compound & case & method & remark & Ga 2p chemical shift in binding energy, referenced to the average of all Ga sites in the defect-free film [eV] \\
\hline
non-crystalline InGaZnO$_4$ & Ga atom (neighbours O at 1.85, 1.85 and 1.87 Å; H at 1.59 Å; nearest metal Ga at 3.03 Å; 1.59 Å from the defect) at an O vacancy holding two H (charge 0; as two H on metals; the missing O was bonded to 1 In and 2 Ga; nearest metals Ga at 2.0 Å, Ga at 2.0 Å, In at 2.4 Å, Zn at 2.9 Å and Zn at 3.0 Å) & LAK ΔSCF on r2SCAN geometries & not checked against measurements; a learned potential made the glass & 0.16 \\
non-crystalline Ga$_2$O$_3$ & Ga atom (neighbours O at 1.87, 1.91, 1.91 and 2.00 Å; H at 1.74 Å; nearest metal Ga at 2.86 Å; 1.74 Å from the defect) at an O vacancy holding one H (charge +1; as H on metal; the missing O was bonded to 3 Ga; nearest metals Ga at 1.8 Å, Ga at 1.9 Å, Ga at 2.4 Å, Ga at 3.3 Å and Ga at 3.6 Å) & HSE06 ΔSCF on r2SCAN geometries & not checked against measurements; a learned potential made the glass; without the cell's charged background, about 0.2 eV higher per unit of positive charge & 0.37 \\